{"compound": "Zn2Ca", "space_group": "P63/mmc", "system": "relaxed using the r2SCAN functional", "method": "LAK + Boltzmann transport with a constant mean free path", "remark": "not checked against measurements", "transverse orbital magnetoresistance ratio averaged over three axes for field times mean free path of 100 T nm [%]": 2.4, "transverse orbital magnetoresistance ratio averaged over three axes for field times mean free path of 1000 T nm [%]": 54, "orbital LMR at B × MFP = 100 T nm (mean of three axes) [%]": 1.0, "orbital LMR at B × MFP = 1000 T nm (mean of three axes) [%]": 15}
{"compound": "α-cristobalite SiO2(101) surface with 4.9 single silanol groups per nm²", "system": "band of the Zr-Cl stretch of Cl bonded to Zr (mixed with the skeletal bend at Hf bonded to five O; one mode per cell) at the reacting site after the step Hf-O-H* + ZrCl4 → Hf-O-ZrCl3* + HCl (earlier: HfCl4 binds at O-H and loses Cl as HCl, then H2O replaces the grafted group's Cl with OH, releasing HCl (three times)), supercell cross-section 1.6 nm²", "method": "GGA-PBEsol", "remark": "not checked against measurements; the product may have lower forms; less sure, as it couples to atoms that were held; rough, from few k-points", "IR intensity per cell summed over both in-plane directions [km/mol]": 69}
{"compound": "BN", "space_group": "F-43m", "system": "interstitial Zn, charge +2, no free-carrier scattering, 1e20 defects/cm³", "method": "HSE06 (partly with r2SCAN force constants) + T-matrix and Boltzmann transport", "remark": "the same calculation in r2SCAN missed its lab check on dopants that give free carriers; the defect's scattering is probably a little low; from a small supercell, whose images affect the defect strongly", "mode-averaged phonon-defect scattering rate at ν = 3 THz [ns⁻¹]": 1.5, "mode-averaged phonon-defect scattering rate at ν = 4 THz [ns⁻¹]": 13, "mode-averaged phonon-defect scattering rate at ν = 6 THz [ns⁻¹]": 130, "mode-averaged phonon-defect scattering rate at ν = 8 THz [ns⁻¹]": 240, "mode-averaged phonon-defect scattering rate at ν = 12 THz [ns⁻¹]": 100, "mode-averaged phonon-defect scattering rate at ν = 16 THz [ns⁻¹]": 190}
{"compound": "TaC", "space_group": "Fm-3m", "system": "Co incorporated on the Ta sublattice (Co(Ta)), chemical potentials bounded by the elemental phases or spontaneous vacancy formation, competing compounds not considered", "method": "PBEsol on r2SCAN geometries", "remark": "not checked against measurements", "Co impurity formation energy in the Ta-rich limit, referenced to bulk Co [eV]": 2.73, "Co impurity formation energy in the C-rich limit, referenced to bulk Co [eV]": 2.30}
{"compound": "a regular Zn-O bond near the interface of amorphous HfO2 on amorphous InGaZn4O7", "system": "1.9 Å into the amorphous InGaZn4O7 from interface 2, total charge 0, reaction: Zn-O + H2O → Zn-OH + H-O", "method": "r²SCAN", "remark": "one path at one site in one model; only H's modes are counted; not checked against measurements", "ZPE correction to E_a,fwd with ordinary hydrogen (protium) [eV]": -0.017, "change in forward barrier height due to zero-point energy, deuterated [eV]": -0.012, "zero-point vibrational energy correction to the reverse activation barrier, ordinary hydrogen (¹H) [eV]": -0.005, "ZPE(transition state) − ZPE(final state) for deuterium [eV]": -0.003, "reaction-energy shift from zero-point motion for ¹H [eV]": -0.013, "reaction ZPE change, products minus reactants, with D [eV]": -0.009}
{"compound": "a 6-atom Mg cluster on Si(111), with one H on each top Si atom", "system": "lowest form found, unreacted with the surface", "method": "GGA-PBEsol", "remark": "the same calculation in r2SCAN+rVV10 missed its lab check; a larger cell may hold a lower, longer shape; rests on an intact structure that is metastable against reacting with the surface", "ΔE for detaching one adatom to infinite separation on the surface [eV]": 0.89, "E_4 + E_2 − E_N (adsorbed clusters, N the total number of atoms) [eV]": 1.15}
{"compound": "gas-phase dissociative electron attachment e⁻ + SiMe3F → SiMe3 + F⁻", "method": "ωB97M-V//ωB97X-D3(BJ)", "remark": "not checked against measurements", "thermochemical reaction threshold ΔE(0 K) [eV]": 3.59}
{"compound": "wurtzite CoO(0001) with 5.7 bridging OH per nm² (a model of cobalt's native oxide)", "system": "tetrakis(dimethylamido)hafnium adsorbed on a full inhibitor layer of acetic acid (bound by AcOH + OH* → C2H3O2* + H2O; 5.7 per nm²), less one molecule per cell,, 1.40 nm² cell", "method": "rev-vdW-DF2//r2SCAN+rVV10", "remark": "not checked against measurements; this method nearly closes the oxide's gap", "non-dissociative adsorption energy (negative if bound) [eV]": -0.70}
{"compound": "Mn–Ir pair (neutral atoms, isolated)", "system": "lowest-lying state found, measured from the free-atom dissociation limit", "method": "scalar-relativistic r2SCAN", "remark": "not checked against measurements; lacks spin-orbit coupling, which matters here", "interaction energy at a separation of 1.6 Å [eV]": 3.295, "interaction energy at a separation of 1.8 Å [eV]": -0.922, "interaction energy at a separation of 2 Å [eV]": -2.422}
{"compound": "2×1-reconstructed clean Si(001)", "system": "reaction PH3(g) → PH2* + H* (dissociative adsorption; PH2 goes to the Si atom and H to the P atom) at the two atoms of one dimer (bare Si and bare P), periodic surface cell, 2.36 nm²", "method": "r2SCAN+rVV10", "bond distance of the new P-Si bond in the product state [Å]": 2.26, "bond distance of the new H-P bond in the product state [Å]": 1.42}
{"compound": "amorphous InGaZnO4 with 6.9 OH per nm²", "system": "N atom (bonded to 2 C and Ti; accepting an H bond from O; one of 3 alike) of intact adsorbed Ti(NMe2)4, coverage 0.86 per nm²", "method": "PBEsol ΔSCF on r2SCAN+rVV10 geometries", "remark": "not checked against measurements; one small patch, and a learned potential made the glass; the surface is metastable, as it has a lower form", "N 1s binding energy shift relative to N bonded to 2 C and Ti in gas-phase TDMAT [eV]": -0.38}
{"compound": "Co at the Ru/TiN coincidence phase boundary, (0001) plane of Ru against the Ti-terminated (111) plane of TiN", "system": "on the highest-compression Ru site, 1 solute per 1.01 nm², 16:13 surface-cell ratio, 13.9° in-plane rotation, TiN under 0.3% and 0.3% strain", "method": "r²SCAN", "remark": "not checked against measurements; an idealized interface, with no sites tried inside the TiN", "segregation energy relative to a substitutional site in bulk Ru (negative = favorable segregation) [eV]": -0.18}
{"compound": "monoclinic ZrO2", "system": "Re incorporated on the Zr sublattice (Re(Zr)), total spin moment of 1 μB in the -4 charge state and 0 μB in the -5 charge state", "method": "HSE06", "remark": "one charge is never the lowest (negative U); the host also self-traps holes; such energies were too low in their lab check", "vertical optical emission energy, defect to valence band, charge -5 before capture [eV]": 4.06}
{"compound": "non-crystalline In-Zn oxide of metal composition In:Zn = 1:2", "system": "In atom (bonded to 6 O; 2.81 Å from the defect) at interstitial H (charge +1; as a hydroxyl; nearest metals Zn at 2.4 Å, Zn at 2.6 Å, Zn at 2.6 Å, In at 2.7 Å and In at 2.8 Å)", "method": "r²SCAN", "remark": "not checked against measurements; a learned potential made the glass; without the cell's charged background, about 0.2 eV higher per unit of positive charge; with the core hole its sign may differ", "initial-state In 1s binding energy relative to the average for indium in the defect-free film [eV]": -0.09, "defect-induced initial-state shift in the In 1s binding energy of the same atom [eV]": 0.21}
{"compound": "clean Y2O3(111), bixbyite (D5_3) structure", "system": "reaction Y* + H(Me2amd)(g) → Y(Me2amd)* + H* (on O) (Me2amd = N,N'-dimethylacetamidinate) at a top Y atom (originally bonded to 5 O), 1.94 nm^2 surface supercell", "method": "rev-vdW-DF2//r2SCAN+rVV10", "remark": "not checked against measurements; a state may be metastable", "ΔE of ligand uptake [eV]": -1.82}
{"compound": "clean Ru(0001)", "system": "reaction [C2H2O2]H* + RuO4 → [C2H2O2]ORuO2(OH)* at a full inhibitor layer of acetic acid (bound by AcOH → C2H3O2* + ½ H2; 7.6 per nm²), 1.57 nm² supercell, gas pressure 10 Pa", "method": "transition-state theory on rev-vdW-DF2//r2SCAN+rVV10", "remark": "not checked against measurements; each molecule is taken to wait as the bound ion; from a constrained structure, not a true saddle; the adsorbed precursor is ionized, so this holds only at about one per cell; with estimated vibrations", "Arrhenius activation energy for reaction from the adsorbed state (250 °C) [eV]": 1.32, "log k (base 10, k in s⁻¹) for the surface reaction from the adsorbed state at 250 °C": -1.4, "log₁₀ of the forward reaction rate per surface site (s⁻¹) at 250 °C, back reaction ignored": -3.6}
{"compound": "reaction of HCl with Y(OH)F(H2O)–OY(OH)2(H2O) (model compound for Y2O3) that cleaves the Y–O linkage in aqueous solution", "system": "3 additional explicit water molecules, 1 M preassociated etchant, incoming ligand binds to the metal first", "method": "LC-ωPBE-D3(BJ)/SMD//B3LYP-D4", "remark": "this method missed its lab check; includes the metal's uptake of water; the metal may hold too few waters; forms with a further bridge, which can be much lower, were left out", "G_rel of the reactant complex (RC) at 25 °C, with the infinitely separated reactants set to zero [kJ/mol]": -114.9, "G(TS1) − G(separated reactants) for Y–Cl formation at 25 °C [kJ/mol]": -97.6, "G_rel of the intermediate after coordination of a new non-water ligand to the metal and before bond cleavage (25 °C, reference: separated reactants) [kJ/mol]": -134.2, "G(TS2) − G(separated reactants) for the Y–O bond-breaking step at 25 °C [kJ/mol]": -86.4, "G(product complex) − G(separated reactants) at 25 °C [kJ/mol]": -95.3}
{"compound": "single Sn atom on a freestanding h-BN sheet, one layer thick, with one N atom removed", "method": "rev-vdW-DF2 on r2SCAN+rVV10 geometries", "remark": "the same calculation in r2SCAN+rVV10 missed its lab check", "binding strength at the deepest site, measured from the isolated atom (positive if bound) [eV]": 2.68, "saddle-point energy for passing through, measured from the free-atom limit [eV]": 2.59, "energy at the most stable site relative to an adatom on the pristine sheet [eV]": -2.16, "saddle-point energy for permeation through the sheet, relative to an adatom on the pristine sheet [eV]": 3.11}
{"compound": "IrCl2(NH2)⁺ formation from gas-phase IrCl3(NH2) (e⁻ + IrCl3(NH2) → IrCl2(NH2)⁺ + Cl + 2e⁻)", "method": "B2GP-PLYP-D3(BJ)//ωB97X-D3(BJ)", "remark": "not checked against measurements; spin-contaminated", "thermochemical reaction threshold ΔE(0 K) [eV]": 10.71}
{"compound": "a-In–Ga–Zn–O with cation ratio In:Ga:Zn = 2:1:2", "system": "Zn atom (with a share of the trapped electrons; neighbours O at 1.94, 2.00 and 2.04 Å; nearest metal Zn at 2.46 Å; 4.22 Å from the defect) at interstitial H (charge -1; as a hydroxyl; nearest metals Ga at 2.4 Å, Zn at 2.4 Å, Zn at 2.6 Å, Zn at 2.7 Å and Zn at 2.9 Å)", "method": "r2SCAN ΔSCF", "remark": "not checked against measurements; a learned potential made the glass; metals trap two of the electrons, and in HSE06 such forms are almost never as stable as charge +1; includes a lasting rearrangement of the glass; without the cell's charged background, about 0.2 eV higher per unit of positive charge", "E_B(Zn 2p) − ⟨E_B(Zn 2p, defect-free film)⟩ [eV]": 0.12}
{"compound": "MoO3(O2)²⁻ (aq)", "system": "roughly trigonal bipyramidal, singlet, ligand bound by 2 O; ligand, in any protonation state: peroxide", "method": "ωB97M-V/SMD//B3LYP-D4 with no outer waters", "lowest Wiberg bond order from Mo to the ligand's O": 0.49, "highest Wiberg bond order from Mo to the ligand's O": 0.57, "lowest Mo–oxo Wiberg bond index": 1.35, "highest Wiberg bond index between molybdenum and an oxo oxygen": 1.42}
{"compound": "monoclinic Hf0.5Zr0.5O2 (P21/c) alloyed with Ge at 6.25% of the metal sites", "system": "film constrained in plane to the (001) net of the polar phase, biaxially strained by +2%, own lowest-energy orientation, alloy modeled by one Hf15Zr15Ge2O64 SQS", "method": "r2SCAN+rVV10", "ECN of O": 3.3, "average length of bonds to O [Å]": 2.111}
{"compound": "vacuum-separated HfO2 (010) slab containing 6 cation layers and constructed from the monoclinic structure (space group P21/c)", "system": "substitutional NH on O sites, 1 per side per 26 Å² cell", "method": "r2SCAN+rVV10", "remark": "not checked against measurements", "relative change in interlayer spacing from the bulk value for cation layers 1 and 2 (layer 1 at the surface, mean of the two faces) [%]": -8.7, "relative change in interlayer spacing from the bulk value for cation layers 2 and 3 (layer 1 at the surface, mean of the two faces) [%]": 1.8, "relative change in interlayer spacing from the bulk value for cation layers 3 and 4 (layer 1 at the surface, mean of the two faces) [%]": -0.7}
{"compound": "Ta,N-codoped polar orthorhombic HfO2 (Pca2₁) with Ta on 6.25% of cation sites and N on 3.12% of anion sites", "system": "0 GPa, one Hf30Ta2O62N2 quasirandom supercell, spatially uniform +P to −P switching, tetragonal pathway", "method": "GGA-PBEsol", "remark": "not checked against measurements; the tetragonal structure is distorted", "polarization reversal barrier [meV per formula unit]": 78.5, "ΔE(reversed − initial), same dopant site occupancy [meV per formula unit]": -1.2, "½ΔP on switching, c-axis component [μC/cm²]": 54.2}